Relaxed structures from a DFT study of S on Si's site next to S on Si's site in Si (Fd-3m)

They can include metastable forms and reference structures, such as a clean host or a free molecule. Learned potentials proposed many of the starting structures, and made any amorphous part.

A periodic cell (S2Si254, charge +2), relaxed in HSE06:
256
Lattice="-10.8781 10.8781 10.8781 10.8781 -10.8781 10.8781 10.8781 10.8781 -10.8781" pbc="T T T"
Si 10.878 10.874 -10.871
Si 9.516 9.514 -9.515
Si 8.16 10.875 -8.154
Si 6.807 9.518 -6.789
Si 12.232 9.515 -6.802
Si 10.873 5.437 -5.439
Si 8.169 8.157 -5.427
Si 13.593 8.156 -5.446
Si 5.448 10.879 -5.431
Si 10.878 10.876 -5.439
Si 4.085 4.108 -4.05
Si 9.515 4.079 -4.08
Si 6.803 6.799 -4.077
Si 12.24 6.798 -4.081
Si 4.083 9.522 -4.077
Si 9.537 9.519 -4.061
Si 6.81 12.239 -4.068
Si 5.436 2.72 -2.718
Si 10.873 2.72 -2.721
Si 8.161 5.44 -2.719
Si 13.591 5.41 -2.748
Si 2.716 5.457 -2.702
Si 5.44 8.159 -2.72
Si 10.902 8.155 -2.694
Si 2.722 10.882 -2.721
Si 8.176 10.877 -2.7
Si 5.44 13.61 -2.73
Si 4.083 1.362 -1.352
Si 6.803 4.081 -1.359
Si 12.24 4.078 -1.36
Si 17.692 4.052 -1.375
Si 15.009 6.734 -1.424
Si 9.522 6.803 -1.355
Si 1.366 9.523 -1.359
Si 6.798 9.521 -1.359
Si 4.079 12.248 -1.368
Si 4.076 17.677 -1.36
Si 1.357 20.392 -1.352
Si 20.393 1.352 -1.348
Si 1.367 4.082 -1.348
Si 4.084 6.809 -1.35
Si 13.669 8.082 -0.077
Si 5.444 0.003 0.004
Si 16.312 -0.002 0.005
Si 2.724 2.719 0.007
Si 8.169 2.732 -0.001
Si 13.593 2.712 -0.002
Si 19.039 2.708 0.008
Si 0.011 5.436 0.008
Si 5.44 5.438 0.001
Si 16.333 5.397 -0.016
Si 10.902 5.465 -0.003
Si 2.721 8.164 0.005
Si 8.152 8.157 -0.002
Si 0.007 10.883 -0.002
Si 5.435 10.881 -0.005
Si 2.718 13.606 -0.01
Si 2.716 19.032 0.004
Si 4.077 -1.358 1.359
Si 9.516 -1.356 1.356
Si 14.955 -1.361 1.362
Si 1.364 1.355 1.362
Si 6.807 1.37 1.359
Si 12.232 1.356 1.357
Si 17.676 1.353 1.365
Si -1.342 4.061 1.357
Si 4.083 4.081 1.363
Si 9.537 4.097 1.361
Si 14.963 4.063 1.354
Si 1.366 6.8 1.365
Si 6.798 6.799 1.363
Si 12.284 6.825 1.376
Si -1.344 9.513 1.354
Si 4.08 9.52 1.362
Si 9.498 9.523 1.365
Si 1.363 12.243 1.357
Si 6.791 12.24 1.356
Si 4.075 14.959 1.356
Si 1.349 17.669 1.359
Si 5.433 -2.714 2.718
Si 10.878 -2.713 2.715
Si 16.322 -2.716 2.723
Si 2.721 -0.002 2.721
Si 8.16 0.004 2.716
Si 13.599 0.001 2.718
Si 0.01 2.709 2.725
Si 5.448 2.728 2.72
Si 10.878 2.72 2.717
Si 16.319 2.712 2.724
Si -2.691 5.41 2.726
Si 2.722 5.437 2.724
Si 13.602 5.419 2.715
Si 8.176 5.458 2.719
Si 0.007 8.156 2.724
Si 5.435 8.153 2.723
Si 10.903 8.205 2.704
Si -2.7 10.873 2.715
Si 2.718 10.876 2.718
Si 8.142 10.884 2.725
Si -0.001 13.597 2.717
Si 5.432 13.597 2.715
Si 2.715 16.316 2.716
Si -0.009 19.027 2.72
Si 9.515 -4.068 4.072
Si 14.961 -4.072 4.082
Si 6.798 -1.355 4.073
Si 12.243 -1.358 4.074
Si -1.361 1.359 4.081
Si 4.082 1.365 4.076
Si 9.517 1.362 4.079
Si 14.96 1.356 4.085
Si 1.36 4.08 4.081
Si 6.81 4.09 4.081
Si 12.236 4.074 4.081
Si -1.359 6.798 4.077
Si 4.079 6.791 4.089
Si 9.543 6.823 4.083
Si 1.363 9.515 4.085
Si 6.791 9.514 4.082
Si -1.355 12.24 4.081
Si 4.077 12.233 4.074
Si 9.476 12.254 4.096
Si 1.358 14.958 4.079
Si 6.787 14.96 4.072
Si -1.371 17.665 4.081
Si 4.074 17.678 4.073
Si 12.16 9.59 4.157
Si 16.314 -5.437 5.44
Si 8.161 -2.712 5.428
Si 13.602 -2.713 5.439
Si 5.441 0.004 5.432
Si 10.888 0.005 5.429
Si -2.718 2.72 5.444
Si 2.722 2.719 5.439
Si 8.16 2.724 5.439
Si 13.6 2.72 5.439
Si 0 5.438 5.444
Si 10.882 5.443 5.435
Si 2.718 8.149 5.448
Si -2.745 8.155 5.415
Si 8.156 8.161 5.44
Si -0.001 10.876 5.439
Si 5.432 10.874 5.439
Si -2.724 13.593 5.435
Si 2.714 13.588 5.429
Si 5.431 16.314 5.428
Si 10.862 -5.412 5.455
Si 5.44 5.428 5.451
Si 10.813 10.93 5.504
Si 8.131 13.613 5.455
Si 9.516 -6.797 6.801
Si 6.814 -4.094 6.772
Si 12.245 -4.068 6.802
Si 4.085 -1.365 6.783
Si 9.536 -1.363 6.781
Si 1.357 1.362 6.793
Si 6.799 1.357 6.797
Si 12.238 1.362 6.8
Si -1.359 4.079 6.802
Si 4.078 4.06 6.817
Si 9.519 4.083 6.798
Si 14.956 4.097 6.78
Si -4.084 6.803 6.795
Si 1.358 6.787 6.81
Si 6.798 6.794 6.801
Si 12.234 6.823 6.774
Si -6.804 9.523 6.819
Si -1.378 9.519 6.78
Si 4.075 9.514 6.801
Si 9.489 9.512 6.828
Si -4.104 12.241 6.774
Si 1.357 12.237 6.8
Si 6.787 12.23 6.802
Si 4.082 14.94 6.781
Si 5.455 -2.736 8.117
Si 2.724 -0.005 8.139
Si 8.187 0.006 8.13
Si 13.598 5.458 8.141
Si -0.012 8.157 8.148
Si -2.739 10.877 8.141
Si 10.862 -8.143 8.186
Si 8.16 -5.441 8.157
Si 10.889 -2.712 8.156
Si 0.004 2.715 8.163
Si 5.442 2.695 8.184
Si 10.878 2.724 8.157
Si -2.721 5.44 8.155
Si 2.72 5.421 8.178
Si 8.157 5.436 8.16
Si -5.438 8.157 8.165
Si 5.438 8.157 8.158
Si 10.877 8.161 8.161
Si -8.165 10.884 8.175
Si 2.715 10.875 8.157
Si 8.14 10.881 8.177
Si 5.431 13.586 8.156
Si 9.545 -4.095 9.503
Si 6.863 -1.412 9.454
Si 1.406 -1.344 9.544
Si 4.063 1.313 9.544
Si -1.335 1.363 9.543
Si 9.52 1.357 9.518
Si -4.08 4.081 9.514
Si 1.356 4.054 9.543
Si 6.794 4.075 9.523
Si 12.236 4.09 9.507
Si -1.362 6.799 9.514
Si 4.076 6.799 9.519
Si 9.516 6.794 9.519
Si -4.08 9.521 9.519
Si 1.35 9.518 9.51
Si 6.788 9.513 9.529
Si -1.371 12.239 9.507
Si 4.074 12.231 9.519
Si 5.516 -0.071 10.801
Si 8.2 -2.736 10.862
Si 0.025 -0.016 10.925
Si -2.722 2.72 10.881
Si 2.735 2.694 10.925
Si 8.133 2.695 10.875
Si -5.44 5.438 10.877
Si -0.001 5.441 10.881
Si 5.44 5.445 10.876
Si 10.866 5.428 10.877
Si -2.719 8.159 10.877
Si 2.716 8.162 10.873
Si 8.159 8.157 10.879
Si -0.009 10.879 10.869
S 4.306 -1.587 12.011
Si 6.863 -4.144 12.186
Si -1.389 4.108 12.232
Si 4.074 4.099 12.243
Si 9.5 4.06 12.239
Si -4.09 6.809 12.233
Si 1.357 6.806 12.234
Si 6.798 6.799 12.241
Si 6.773 1.313 12.254
Si 1.282 1.437 12.31
Si 5.516 -2.796 13.526
Si 5.392 2.694 13.582
Si -0.065 2.784 13.65
Si 8.139 5.421 13.597
Si -2.738 5.457 13.601
Si 2.713 5.455 13.604
S 2.493 0.226 13.824
Si 4.063 -4.053 14.911
Si 6.773 -1.344 14.911
Si 6.799 -6.8 14.955
Si 4.007 1.437 15.035
Si 1.343 4.121 14.974
Si 6.774 4.054 14.961
Si 5.442 -5.414 16.293
Si 2.735 -2.673 16.292
Si 5.392 -0.016 16.292
Si 2.667 2.784 16.382
Si 1.343 1.376 17.719

A periodic cell (S2Si254, charge +2), relaxed in DD-r2SCAN (8.5% exact exchange):
256
Lattice="-10.8755 10.8755 10.8755 10.8755 -10.8755 10.8755 10.8755 10.8755 -10.8755" pbc="T T T"
Si 10.875 10.871 -10.869
Si 9.514 9.512 -9.513
Si 8.158 10.872 -8.153
Si 6.805 9.516 -6.787
Si 12.229 9.513 -6.801
Si 10.87 5.436 -5.438
Si 8.167 8.155 -5.426
Si 13.59 8.154 -5.445
Si 5.447 10.876 -5.429
Si 10.875 10.873 -5.438
Si 9.512 4.078 -4.079
Si 6.801 6.797 -4.076
Si 12.237 6.797 -4.08
Si 4.082 9.519 -4.076
Si 9.534 9.517 -4.061
Si 6.808 12.236 -4.067
Si 4.084 4.107 -4.049
Si 5.435 2.719 -2.717
Si 10.87 2.719 -2.72
Si 8.159 5.438 -2.718
Si 13.588 5.409 -2.748
Si 2.715 5.455 -2.701
Si 5.439 8.157 -2.719
Si 10.899 8.153 -2.694
Si 2.722 10.879 -2.72
Si 8.174 10.874 -2.7
Si 5.438 13.606 -2.73
Si 4.082 1.362 -1.352
Si 6.801 4.08 -1.359
Si 12.237 4.076 -1.36
Si 17.687 4.052 -1.374
Si 15.003 6.734 -1.423
Si 9.519 6.802 -1.355
Si 1.365 9.521 -1.359
Si 6.797 9.519 -1.359
Si 4.078 12.245 -1.367
Si 4.075 17.673 -1.359
Si 1.357 20.387 -1.352
Si 20.388 1.352 -1.348
Si 1.366 4.081 -1.348
Si 4.083 6.807 -1.349
Si 13.662 8.08 -0.077
Si 5.442 0.003 0.004
Si 16.308 -0.002 0.005
Si 2.723 2.718 0.007
Si 8.167 2.731 -0.001
Si 13.59 2.712 -0.002
Si 19.034 2.708 0.008
Si 0.01 5.435 0.008
Si 5.439 5.437 0.001
Si 16.329 5.397 -0.016
Si 10.899 5.463 -0.003
Si 2.72 8.162 0.005
Si 8.151 8.155 -0.001
Si 0.007 10.88 -0.002
Si 5.434 10.879 -0.005
Si 2.718 13.602 -0.009
Si 2.715 19.027 0.004
Si 4.076 -1.358 1.358
Si 9.514 -1.356 1.356
Si 14.951 -1.361 1.361
Si 1.364 1.354 1.361
Si 6.805 1.369 1.359
Si 12.229 1.356 1.357
Si 17.672 1.353 1.364
Si -1.342 4.061 1.356
Si 4.082 4.08 1.363
Si 9.534 4.096 1.361
Si 14.959 4.062 1.354
Si 1.365 6.798 1.364
Si 6.797 6.798 1.362
Si 12.28 6.823 1.375
Si -1.344 9.51 1.354
Si 4.079 9.518 1.361
Si 9.496 9.521 1.365
Si 1.362 12.24 1.357
Si 6.789 12.237 1.355
Si 4.074 14.955 1.356
Si 1.349 17.665 1.359
Si 5.432 -2.714 2.718
Si 10.875 -2.712 2.715
Si 16.318 -2.715 2.722
Si 2.72 -0.002 2.72
Si 8.158 0.004 2.716
Si 13.596 0.001 2.717
Si 0.009 2.709 2.724
Si 5.447 2.727 2.72
Si 10.875 2.719 2.717
Si 16.315 2.712 2.723
Si -2.691 5.409 2.725
Si 2.721 5.436 2.723
Si 13.599 5.418 2.714
Si 8.174 5.456 2.718
Si 0.007 8.154 2.723
Si 5.434 8.152 2.722
Si 10.9 8.202 2.703
Si -2.7 10.871 2.714
Si 2.717 10.874 2.717
Si 8.14 10.881 2.725
Si -0.001 13.594 2.717
Si 5.43 13.594 2.715
Si 2.714 16.312 2.716
Si -0.009 19.023 2.72
Si 9.513 -4.067 4.071
Si 14.957 -4.071 4.081
Si 6.796 -1.355 4.072
Si 12.239 -1.358 4.073
Si -1.361 1.359 4.08
Si 4.081 1.364 4.075
Si 9.515 1.361 4.078
Si 14.956 1.356 4.084
Si 1.359 4.079 4.08
Si 6.808 4.089 4.08
Si 12.233 4.073 4.08
Si -1.358 6.797 4.076
Si 4.078 6.789 4.088
Si 9.54 6.821 4.082
Si 1.362 9.513 4.084
Si 6.789 9.512 4.081
Si -1.355 12.237 4.08
Si 4.076 12.23 4.073
Si 9.475 12.251 4.095
Si 1.357 14.954 4.078
Si 6.786 14.957 4.071
Si -1.371 17.661 4.08
Si 4.073 17.673 4.072
Si 12.157 9.585 4.155
Si 16.31 -5.436 5.439
Si 8.159 -2.711 5.427
Si 13.598 -2.712 5.437
Si 5.439 0.004 5.431
Si 10.885 0.005 5.428
Si -2.718 2.719 5.443
Si 2.721 2.719 5.438
Si 8.158 2.723 5.438
Si 13.596 2.719 5.438
Si 0 5.436 5.443
Si 5.438 5.427 5.45
Si 10.879 5.442 5.433
Si 2.718 8.147 5.446
Si -2.744 8.153 5.414
Si 8.154 8.159 5.438
Si -0.001 10.873 5.438
Si 5.43 10.871 5.437
Si -2.723 13.59 5.433
Si 2.713 13.584 5.428
Si 5.43 16.31 5.427
Si 10.86 -5.411 5.453
Si 10.812 10.925 5.501
Si 8.13 13.609 5.453
Si 9.514 -6.795 6.799
Si 6.811 -4.093 6.771
Si 12.242 -4.067 6.8
Si 4.083 -1.365 6.781
Si 9.533 -1.363 6.78
Si 1.357 1.361 6.792
Si 6.797 1.357 6.796
Si 12.235 1.361 6.798
Si -1.359 4.078 6.801
Si 4.077 4.06 6.815
Si 9.516 4.082 6.797
Si 14.952 4.096 6.779
Si -4.083 6.802 6.793
Si 1.357 6.785 6.808
Si 6.796 6.793 6.799
Si 12.231 6.821 6.773
Si -6.803 9.521 6.817
Si -1.378 9.517 6.779
Si 4.074 9.512 6.799
Si 9.487 9.51 6.826
Si -4.103 12.239 6.773
Si 1.357 12.234 6.798
Si 6.786 12.227 6.8
Si 4.081 14.936 6.78
Si 5.453 -2.735 8.116
Si 2.723 -0.005 8.137
Si 8.185 0.006 8.128
Si 13.595 5.456 8.139
Si -0.012 8.155 8.146
Si -2.738 10.874 8.139
Si 10.86 -8.142 8.183
Si 8.158 -5.44 8.155
Si 10.886 -2.711 8.154
Si 0.004 2.714 8.161
Si 5.441 2.695 8.182
Si 10.875 2.723 8.155
Si -2.72 5.438 8.154
Si 2.719 5.42 8.175
Si 8.155 5.434 8.158
Si -5.437 8.155 8.162
Si 5.437 8.155 8.156
Si 10.874 8.159 8.159
Si -8.163 10.881 8.173
Si 2.714 10.872 8.155
Si 8.138 10.879 8.175
Si 5.43 13.583 8.154
Si 9.542 -4.093 9.501
Si 6.86 -1.409 9.453
Si 1.405 -1.344 9.542
Si 4.062 1.314 9.542
Si -1.335 1.363 9.54
Si 9.517 1.357 9.516
Si -4.079 4.08 9.512
Si 1.355 4.053 9.54
Si 6.792 4.074 9.521
Si 12.233 4.089 9.504
Si -1.362 6.797 9.512
Si 4.075 6.797 9.517
Si 9.514 6.793 9.516
Si -4.079 9.519 9.516
Si 1.349 9.516 9.508
Si 6.787 9.511 9.526
Si -1.371 12.236 9.504
Si 4.073 12.228 9.517
Si 5.514 -0.069 10.799
Si 8.197 -2.735 10.86
Si 0.025 -0.016 10.922
Si -2.721 2.719 10.878
Si 2.734 2.693 10.922
Si 8.131 2.695 10.872
Si -5.439 5.437 10.874
Si -0.001 5.44 10.878
Si 5.439 5.443 10.874
Si 10.863 5.427 10.874
Si -2.719 8.157 10.874
Si 2.715 8.16 10.871
Si 8.157 8.155 10.876
Si -0.009 10.876 10.866
S 4.305 -1.587 12.008
Si 6.86 -4.142 12.185
Si -1.389 4.107 12.229
Si 4.073 4.098 12.24
Si 9.498 4.06 12.236
Si -4.089 6.807 12.23
Si 1.357 6.804 12.231
Si 6.796 6.797 12.238
Si 6.771 1.314 12.251
Si 1.282 1.436 12.304
Si 5.514 -2.796 13.526
Si 5.391 2.693 13.579
Si -0.064 2.782 13.645
Si 8.137 5.42 13.594
Si -2.737 5.455 13.598
Si 2.713 5.454 13.6
S 2.491 0.227 13.822
Si 4.062 -4.053 14.908
Si 6.771 -1.344 14.908
Si 6.797 -6.799 14.951
Si 4.009 1.436 15.031
Si 1.343 4.119 14.97
Si 6.773 4.053 14.958
Si 5.441 -5.413 16.289
Si 2.734 -2.673 16.288
Si 5.391 -0.016 16.288
Si 2.668 2.782 16.377
Si 1.343 1.375 17.714

A periodic cell (S2Si254, charge +2), relaxed in r2SCAN:
256
Lattice="-10.8885 10.8885 10.8885 10.8885 -10.8885 10.8885 10.8885 10.8885 -10.8885" pbc="T T T"
Si 10.888 10.884 -10.882
Si 9.525 9.523 -9.524
Si 8.167 10.885 -8.162
Si 6.813 9.527 -6.796
Si 12.244 9.524 -6.809
Si 13.606 8.164 -5.451
Si 10.883 5.443 -5.444
Si 8.177 8.165 -5.432
Si 5.453 10.889 -5.436
Si 10.888 10.886 -5.444
Si 4.089 4.112 -4.054
Si 9.524 4.082 -4.084
Si 6.809 6.805 -4.081
Si 12.252 6.805 -4.085
Si 4.087 9.531 -4.081
Si 9.545 9.528 -4.066
Si 6.816 12.251 -4.072
Si 13.604 5.415 -2.751
Si 5.441 2.723 -2.72
Si 10.883 2.722 -2.724
Si 8.169 5.445 -2.721
Si 2.718 5.462 -2.704
Si 5.445 8.167 -2.723
Si 10.912 8.162 -2.697
Si 2.725 10.892 -2.724
Si 8.183 10.887 -2.703
Si 5.445 13.622 -2.733
Si 4.087 1.363 -1.354
Si 6.809 4.085 -1.361
Si 12.251 4.081 -1.362
Si 17.708 4.057 -1.376
Si 15.021 6.742 -1.424
Si 4.088 6.815 -1.351
Si 9.531 6.81 -1.356
Si 1.367 9.532 -1.36
Si 6.805 9.53 -1.361
Si 4.083 12.259 -1.369
Si 4.08 17.694 -1.361
Si 1.358 20.412 -1.354
Si 20.412 1.353 -1.35
Si 1.368 4.086 -1.35
Si 13.678 8.089 -0.078
Si 5.449 0.003 0.004
Si 16.327 -0.001 0.005
Si 2.726 2.722 0.007
Si 8.177 2.734 -0.001
Si 13.606 2.715 -0.002
Si 19.057 2.711 0.008
Si 0.01 5.441 0.008
Si 5.445 5.444 0.001
Si 16.348 5.403 -0.016
Si 10.912 5.469 -0.004
Si 2.723 8.171 0.005
Si 8.16 8.165 -0.001
Si 0.007 10.893 -0.002
Si 5.44 10.892 -0.005
Si 2.721 13.619 -0.009
Si 2.718 19.05 0.004
Si 4.081 -1.359 1.36
Si 9.525 -1.358 1.357
Si 14.969 -1.362 1.363
Si 1.366 1.356 1.363
Si 6.813 1.371 1.361
Si 12.244 1.357 1.358
Si 17.693 1.354 1.366
Si -1.344 4.065 1.358
Si 4.087 4.085 1.364
Si 9.545 4.101 1.362
Si 14.977 4.067 1.356
Si 1.367 6.806 1.366
Si 6.805 6.806 1.364
Si 12.295 6.831 1.377
Si -1.346 9.522 1.356
Si 4.084 9.529 1.363
Si 9.508 9.532 1.366
Si 1.364 12.255 1.358
Si 6.797 12.252 1.357
Si 4.079 14.973 1.357
Si 1.351 17.686 1.361
Si 5.438 -2.717 2.721
Si 10.888 -2.716 2.718
Si 16.337 -2.719 2.725
Si 2.723 -0.002 2.723
Si 8.167 0.004 2.719
Si 13.612 0.001 2.72
Si 0.009 2.712 2.727
Si 5.453 2.73 2.723
Si 10.888 2.722 2.72
Si 16.334 2.715 2.726
Si -2.694 5.415 2.728
Si 2.725 5.443 2.726
Si 13.615 5.425 2.717
Si 8.183 5.463 2.721
Si 0.007 8.164 2.726
Si 5.44 8.161 2.725
Si 10.913 8.212 2.707
Si -2.704 10.883 2.717
Si 2.72 10.887 2.72
Si 8.15 10.894 2.728
Si -0.001 13.61 2.72
Si 5.437 13.61 2.718
Si 2.718 16.331 2.719
Si -0.009 19.045 2.723
Si 9.524 -4.072 4.076
Si 14.975 -4.076 4.086
Si 6.804 -1.357 4.077
Si 12.254 -1.36 4.078
Si -1.362 1.36 4.085
Si 4.086 1.366 4.08
Si 9.526 1.363 4.083
Si 14.974 1.358 4.088
Si 1.361 4.084 4.085
Si 6.816 4.094 4.085
Si 12.247 4.078 4.085
Si -1.36 6.805 4.081
Si 4.083 6.797 4.093
Si 9.551 6.829 4.087
Si 1.364 9.524 4.088
Si 6.797 9.523 4.086
Si 4.081 12.244 4.078
Si -1.356 12.251 4.085
Si 9.486 12.265 4.099
Si 1.359 14.972 4.083
Si 6.794 14.974 4.076
Si -1.373 17.682 4.085
Si 4.078 17.694 4.077
Si 12.171 9.595 4.161
Si 16.33 -5.442 5.445
Si 8.169 -2.715 5.433
Si 13.614 -2.716 5.444
Si 5.446 0.004 5.437
Si 10.898 0.005 5.434
Si -2.721 2.722 5.449
Si 2.724 2.722 5.445
Si 8.167 2.727 5.444
Si 13.612 2.722 5.444
Si 0 5.443 5.449
Si 10.892 5.448 5.44
Si -2.747 8.162 5.421
Si 8.164 8.169 5.445
Si -0.001 10.886 5.444
Si 5.437 10.884 5.444
Si -2.727 13.606 5.44
Si 2.717 13.601 5.434
Si 5.436 16.33 5.433
Si 10.873 -5.418 5.459
Si 5.445 5.433 5.456
Si 2.721 8.157 5.453
Si 10.824 10.938 5.508
Si 8.139 13.625 5.459
Si 9.525 -6.803 6.807
Si 6.819 -4.098 6.779
Si 12.256 -4.072 6.808
Si 4.088 -1.367 6.789
Si 9.545 -1.364 6.788
Si 1.359 1.363 6.8
Si 6.805 1.358 6.804
Si 12.249 1.363 6.806
Si -1.361 4.082 6.809
Si 4.081 4.065 6.823
Si 9.528 4.086 6.805
Si 14.97 4.101 6.787
Si -4.088 6.81 6.802
Si 1.359 6.793 6.816
Si 6.804 6.801 6.807
Si 12.245 6.829 6.781
Si -6.811 9.532 6.825
Si -1.379 9.528 6.787
Si 4.079 9.523 6.807
Si 9.498 9.521 6.834
Si 1.359 12.249 6.806
Si 6.794 12.242 6.808
Si -4.108 12.253 6.781
Si 4.086 14.954 6.788
Si 5.46 -2.738 8.126
Si 2.726 -0.005 8.147
Si 8.195 0.006 8.138
Si 13.611 5.463 8.149
Si -2.741 10.887 8.149
Si 10.873 -8.152 8.193
Si 8.168 -5.446 8.165
Si 10.899 -2.715 8.164
Si 0.004 2.718 8.17
Si 5.447 2.698 8.191
Si 10.888 2.727 8.165
Si -2.723 5.445 8.163
Si 2.723 5.427 8.185
Si 8.165 5.441 8.167
Si -5.443 8.165 8.172
Si -0.012 8.165 8.156
Si 5.443 8.165 8.166
Si 10.887 8.169 8.168
Si -8.173 10.894 8.183
Si 2.718 10.885 8.165
Si 8.148 10.892 8.184
Si 5.436 13.6 8.164
Si 9.553 -4.098 9.513
Si 6.868 -1.411 9.464
Si 9.529 1.358 9.527
Si -4.084 4.085 9.523
Si 6.8 4.079 9.532
Si 12.248 4.094 9.516
Si -1.363 6.805 9.523
Si 4.08 6.805 9.528
Si 9.525 6.801 9.528
Si -4.084 9.53 9.527
Si 1.351 9.527 9.519
Si 6.795 9.522 9.538
Si 4.078 12.243 9.528
Si -1.373 12.251 9.516
Si 1.406 -1.345 9.553
Si 4.067 1.315 9.553
Si -1.337 1.365 9.551
Si 1.357 4.058 9.551
Si 5.521 -0.068 10.811
Si 8.206 -2.738 10.873
Si 0.025 -0.016 10.934
Si -2.725 2.723 10.891
Si 2.737 2.697 10.934
Si 8.141 2.698 10.885
Si -5.445 5.444 10.887
Si -0.001 5.446 10.891
Si 5.445 5.45 10.887
Si 10.876 5.433 10.887
Si -2.722 8.167 10.887
Si 2.718 8.17 10.884
Si 8.166 8.165 10.889
Si -0.009 10.889 10.879
S 4.309 -1.587 12.023
Si 6.868 -4.147 12.2
Si -1.391 4.112 12.244
Si -4.094 6.815 12.245
Si 1.358 6.813 12.246
Si 6.779 1.315 12.265
Si 1.283 1.439 12.317
Si 4.078 4.102 12.255
Si 9.509 4.064 12.251
Si 6.804 6.805 12.252
Si 5.521 -2.8 13.543
Si 5.398 2.696 13.595
Si 8.147 5.427 13.61
Si -2.741 5.462 13.614
Si 2.716 5.46 13.616
Si -0.064 2.785 13.661
S 2.495 0.226 13.837
Si 4.067 -4.058 14.926
Si 6.779 -1.346 14.926
Si 6.805 -6.807 14.969
Si 4.015 1.439 15.05
Si 1.344 4.124 14.988
Si 6.781 4.058 14.976
Si 5.447 -5.42 16.309
Si 2.737 -2.677 16.307
Si 5.398 -0.016 16.307
Si 2.672 2.785 16.396
Si 1.344 1.377 17.735
